Computed values

[DD-PBE0 on HSE06 geometries] β-Si3N4, Ga incorporated on the Si sublattice (GaSi), charge 0, spin 1/2, about Cs symmetry, nucleus: Ga with 4 N at 1.85 to 1.95 Å, part of the defect, 1.95 Å from the atom with the most spin (remark: the isotropic part lacks core polarization): Fermi contact term for ⁶⁹Ga = -58.0 MHz, Ga-69 dipolar hyperfine constant A_dip (A∥ = A_iso + 2A_dip) = -1.86 MHz
[r2SCAN meta-GGA] amorphous indium gallium zinc oxide with an atomic ratio of In:Ga:Zn = 5:1:3, O atom (bonded to 2 In, 1 Ga and 1 Zn at 1.85 to 2.23 Å), quenched, defect-free, sample ID 1 (remark: such values missed their lab check; a learned potential made the glass): C_Q(¹⁷O) = 2.97 MHz, electric field gradient asymmetry parameter = 0.66
[r2SCAN ΔSCF] a-InGaZnO4 cooled at a rate of 3 × 10¹² K/s, metal with a share of the trapped electrons at an O vacancy holding one H (charge -1; with two electrons trapped on metals) (remark: not checked against measurements; a learned potential made the glass; most sites may ionize in a larger cell; most sites are probably less stable than at charge +1): Zn 2p ΔBE spread (1σ over the 6 selected sites that are Zn) = 0.22 eV
[RPBE] Cu on Mo(110)-supported pseudomorphic bilayer Ta (one adatom) (remark: not checked against measurements; the added element's arrangement is assumed): lowest hopping diffusion barrier = 0.256 eV
[CCSD(T)//ωB97X-D3(BJ)] gas-phase dissociative ionization e⁻ + BMe2Et → BMeEt⁺ + CH3 + 2 e⁻ (remark: not checked against measurements): 0 K thermochemical threshold energy = 10.39 eV
[r2SCAN+rVV10] vitreous Si2N2O, reaction Si-O + HBr → Si-Br + H-O of one molecule with one Si-O bond, at the TS for a typical Si–O bond with length 1.63 Å and Si–O–Si angle 135°, attacked Si having 2 O and 2 N neighbors, leaving O having 2 Si (remark: a learned potential made the glass; the highest of 2 saddles): imaginary frequency (rest of the glass fixed) = 630 cm^-1, Si(attacked)–O(leaving) distance = 1.71 Å, Si–Br distance (attacked atom to the molecule's Br) = 2.27 Å, r(Br_mol···H_transferred) = 1.49 Å, distance d(O–H) between the leaving and transferred atoms = 1.63 Å
[r2SCAN meta-GGA] amorphous In-Ga-Zn oxide (In:Ga:Zn = 1:4:1), H atom (of a hydroxyl; nearest O at 0.976 and 2.06 Å; its O has Ga at 1.97 Å (which has 5 O), Ga at 2.03 Å (5 O)) at interstitial H (charge +1; as a hydroxyl; nearest metals Ga at 2.5 Å, Ga at 2.5 Å, Ga at 2.7 Å, Ga at 2.7 Å and Ga at 2.8 Å) (remark: such values missed their lab check, which had only other elements; a learned potential made the glass): ²H quadrupolar coupling constant (C_Q) = 0.264 MHz, electric field gradient asymmetry parameter = 0.03
[r2SCAN+rVV10] a-HfO2 with a surface OH coverage of 6.7 per nm², (cyclopentadienyl)tris(dimethylamido)hafnium adsorbed on a full inhibitor layer of bis(dimethylamino)dimethylsilane (bound by SiMe2(NMe2)2 + H* → SiC4H12N* + C2H7N; 1.7 per nm²), supercell area of 1.19 nm² (remark: one patch of a glass that a learned potential made): shortest H···H distance between the molecule and an inhibitor = 1.95 Å, elevation of the precursor's Hf above the highest non-hydrogen atom of the undisturbed layer = 0.7 Å, net Bader charge on the adsorbed molecule = 0.02 e
[HSE06 + transition-state theory with a kT/h prefactor] O dangling bond (backed by one Si) near the interface of SiO2 on the polar faces of 4H-SiC, 3.3 Å into the amorphous SiO2 from interface 1, the Si face, (0001), of 4H-SiC against SiO2, total charge 0, reaction: O-H + H′2 → O-H′ + HH′ (remark: one path at one site in one model; this method missed its lab check): base-10 logarithm of the zero-point-corrected forward rate in s⁻¹ at 125 °C = -27.6, base-10 logarithm of the zero-point-corrected forward rate in s⁻¹ at 400 °C = -10.8, common logarithm of the zero-point-corrected back-reaction rate in s⁻¹ at 125 °C = -28.4, common logarithm of the zero-point-corrected back-reaction rate in s⁻¹ at 400 °C = -11.3
[HSE06 + Boltzmann transport with a constant mean free path] Hf5Ir3 [P63/mcm], r2SCAN structure (remark: the same calculation in r2SCAN missed its lab check; so anisotropic that a polycrystal's value can lie far from the mean): ordinary low-field Hall coefficient RH for B ∥ a at 295 K (negative for electrons) = -5.01 ×10⁻¹⁰ m³/C, low-field ordinary Hall coefficient RH at 295 K for B ∥ c = -11.7 ×10⁻¹⁰ m³/C, directionally averaged low-field Hall coefficient R0 at T = 295 K = -7.25 ×10⁻¹⁰ m³/C
[r2SCAN meta-GGA] amorphous ternary oxide containing indium and gallium in a mole ratio of 1 to 5, Ga atom (bonded to 4 O; 2.72 Å from the defect) at interstitial H (charge -1; as a hydroxyl; nearest metals Ga at 2.5 Å, In at 2.6 Å, Ga at 2.7 Å, Ga at 3.0 Å and Ga at 3.1 Å) (remark: not checked against measurements; a learned potential made the glass; metals trap two of the electrons, and in HSE06 such forms are almost never as stable as charge +1; without the cell's charged background, about 0.2 eV higher per unit of positive charge; with the core hole its sign may differ): Ga 1s binding energy shift in the initial-state approximation, relative to the Ga mean in the pristine film = -0.41 eV, ΔEB(Ga 1s, initial state) with respect to the same site in the defect-free cell = -0.08 eV
[HSE06 (relaxed in HSE06)] single H2O inserted into amorphous In-Ga-Zn oxide (2:1:2 cation ratio) as an intact molecule or an OH pair, at a site beside a void where it rests at charge 0 as two hydroxyls, with O bonded to Ga at 2.10 Å, Zn at 2.19 Å, In at 2.28 Å, and O bonded to Ga at 1.92 Å, Zn at 2.20 Å, In at 2.22 Å, Fermi level at the conduction band minimum, against water vapour (remark: a learned potential made the glass; not checked against measurements, and a related check on crystals missed; without dispersion; one site in one model): formation energy in charge state 0 = -0.32 eV